formula  symmetry  functional  result
CaZn(CO3)2  No. 148  HSE  calculated minimum direct band gap 7.11 eV; calculated band gap with SOC 6.18 eV
SrPbI4  No. 10  HSE  calculated minimum direct band gap 3.73 eV; calculated band gap with SOC 2.91 eV; calculated E_g^dir (with SOC) 2.96 eV
Cu2Mn3Ti(PO4)6  No. 1  HSE  calculated minimum direct band gap 2.20 eV
NaTl2AlBr6  No. 164  HSE  calculated minimum direct band gap 4.35 eV; calculated band gap with SOC 4.26 eV; calculated E_g^dir (with SOC) 4.26 eV
NaTi8O13  No. 1  HSE  calculated minimum direct band gap 1.60 eV
Y4Zr3O12  No. 2  HSE  calculated minimum direct band gap 5.88 eV; calculated band gap with SOC 5.87 eV
Cs3InI4  Cmmm  HSE  calculated minimum direct band gap 3.77 eV; calculated band gap with SOC 3.57 eV; calculated E_g^dir (with SOC) 3.66 eV
GeSb2Te4  No. 160  HSE  calculated minimum direct band gap 0.46 eV; calculated band gap with SOC 0.00 eV
Ba2CdPuS5  Cmc21  HSE  calculated minimum direct band gap 1.58 eV
Na2NiH6  Fm-3m  HSE  calculated minimum direct band gap 4.89 eV; calculated band gap with SOC 4.11 eV
C6H11N7O4  P-1  HSE  calculated minimum direct band gap 3.83 eV; calculated band gap with SOC 3.71 eV
C12H7Br3O  P-1  HSE  calculated minimum direct band gap 4.48 eV; calculated band gap with SOC 4.43 eV
C22H24N4O10  No. 2  HSE  calculated minimum direct band gap 3.16 eV; calculated band gap with SOC 3.09 eV
C11H17FN8O3  No. 2  HSE  calculated minimum direct band gap 3.97 eV; calculated band gap with SOC 3.93 eV
NaZnAsSe3  No. 11  HSE  calculated minimum direct band gap 1.98 eV; calculated band gap with SOC 1.70 eV
Be2Si2As3P  No. 5  HSE  calculated minimum direct band gap 1.67 eV; calculated band gap with SOC 1.53 eV
K3Cd2OsO6  No. 12  HSE  calculated minimum direct band gap 2.45 eV
CsRbNaP  No. 164  r2SCAN+rVV10  calculated minimum direct band gap 0.77 eV
C10H8Cl2HgN2S2  No. 15  r2SCAN+rVV10  calculated minimum direct band gap 3.60 eV; calculated band gap with SOC 3.57 eV
C13H11N3O7  No. 4  HSE  calculated minimum direct band gap 2.74 eV; calculated band gap with SOC 2.74 eV
K2PtRh2Se6  No. 12  r2SCAN+rVV10  calculated minimum direct band gap 1.30 eV; calculated band gap with SOC 1.09 eV
Li6FeN4  No. 137  HSE  calculated minimum direct band gap 2.26 eV
PuTiCl6  C2/m  HSE  calculated minimum direct band gap 2.63 eV
Tl3AgNp2S6  No. 12  HSE  calculated minimum direct band gap 1.82 eV